Simulation summary

We ran r²SCAN on an ultrathin sheet of ordered Sn₀.₅Ge₀.₅O (uniaxial strain of +2.4% parallel to the shortest primitive vector, no Poisson relaxation) and found that its electron affinity is 2.44 eV.

When a sheet of NiBr2 (+2% uniaxial strain in its plane, at right angles to a shortest lattice vector) is calculated with GGA-PBEsol, the electron affinity is 5.22 eV.

When an ultrathin sheet of ordered Cd₀.₅Zn₀.₅Cl₂ (under an in-plane biaxial strain of +1.2%) is calculated with HSE06@PBE, the electron affinity is 3.63 eV.

We ran HSEsol on a sheet of HfPtSe4 and found that its electron affinity is 4.50 eV.

We ran SCAN on a sheet of Sb4S3SeTe2 (+1% uniaxial strain along a shortest lattice vector) (remark: doubtful) and found that its electron affinity is 4.58 eV.

We ran GGA-PBE on an ultrathin sheet of BiSbSe₃ and found that its electron affinity is 5.05 eV.

We ran r²SCAN on an ultrathin sheet of HfZrSe₂Te₂ and found that its electron affinity is 4.87 eV.

When an ultrathin sheet of ZrTiSn₂S₈ (under an in-plane biaxial strain of +3%) is calculated with GGA-PBEsol, the electron affinity is 5.88 eV.

We ran LDA on a sheet of SnO (+4.8% uniaxial strain along a shortest lattice vector) and found that its electron affinity is 2.82 eV.

When an ultrathin sheet of CdMnCl₄ (under an in-plane biaxial strain of +3.6%) is calculated with HSE06, the electron affinity is 3.40 eV.

We ran HSE06@PBE on an ultrathin sheet of GST124 (GeSb₂Te₄) (uniaxial strain εxx = +1%, x ∥ shortest lattice vector) and found that its electron affinity is 4.05 eV.

We ran HSE06@PBE on a sheet of Mo2Te3S (+1.2% biaxial strain in its plane) (remark: doubtful) and found that its electron affinity is 3.51 eV.

We ran HSE06@PBE on an ultrathin sheet of BiSbTe₃ and found that its electron affinity is 4.27 eV.

When an ultrathin sheet of Zr₂PtSe₆ is calculated with HSE06, the electron affinity is 4.41 eV.

When an ultrathin sheet of copper indium telluride (CuInTe₂) is calculated with GGA-PBE, the electron affinity is 4.03 eV.

When an ultrathin sheet of In₂Sb₂S₃Te₃ is calculated with HSEsol (remark: doubtful), the electron affinity is 4.72 eV.

When an ultrathin sheet of Ga₆TeSe₂S₃ (uniaxial strain εxx = -1.6%, x ∥ shortest lattice vector) is calculated with HSE06@PBE (remark: doubtful), the electron affinity is 3.72 eV.

When an ultrathin sheet of ordered MoS₁.₅Se₀.₅ is calculated with GGA-PBEsol (remark: doubtful), the electron affinity is 4.24 eV.

When an ultrathin sheet of ordered PbS₀.₅Se₀.₅ (uniaxially strained in-plane by -2%, normal to a shortest lattice vector) is calculated with GGA-PBE (remark: doubtful), the electron affinity is 3.06 eV.

We ran GGA-PBE on an ultrathin sheet of ordered CdS₀.₅Se₀.₅ (remark: doubtful) and found that its electron affinity is 4.48 eV.

We ran rev-vdW-DF2 on a sheet of SnGeSeTe (remark: doubtful) and found that its electron affinity is 4.35 eV.

We ran LDA on an ultrathin sheet of ordered WS₀.₅Se₁.₅ (remark: doubtful) and found that its electron affinity is 3.62 eV.

We ran GGA-PBE on a sheet of WTeS and found that its electron affinity is 3.49 eV.

When a sheet of GeI2 is calculated with PW91, the electron affinity is 3.92 eV.

We ran GGA-PBE on an ultrathin sheet of molybdenum dioxide (MoO₂) (under an in-plane biaxial strain of +2%) and found that its electron affinity is 5.96 eV.

We ran HSE06+D3(BJ) on an ultrathin sheet of Al₂NCl (under an in-plane biaxial strain of +0.75%) and found that its electron affinity is 2.54 eV.

When a sheet of HfS2 (+4% uniaxial strain along a shortest lattice vector) is calculated with GGA-PBE, the electron affinity is 5.03 eV.

When an ultrathin sheet of tungsten disulfide (WS₂) (uniaxially strained in-plane by +3.2%, normal to a shortest lattice vector) is calculated with GGA-PBEsol, the electron affinity is 4.04 eV.

We ran HSE06@PBE on an ultrathin sheet of InTeI and found that its electron affinity is 3.97 eV.

When an ultrathin sheet of AgBP₂S₆ (under an in-plane biaxial strain of +0.75%) is calculated with GGA-PBEsol, the electron affinity is 4.61 eV.

When a sheet of Hf2N2ClBr is calculated with r2SCAN+rVV10 (remark: doubtful), the electron affinity is 4.13 eV.

We ran WC on an ultrathin sheet of gallium telluride (GaTe) (uniaxially strained in-plane by +3%, normal to a shortest lattice vector) and found that its electron affinity is 4.08 eV.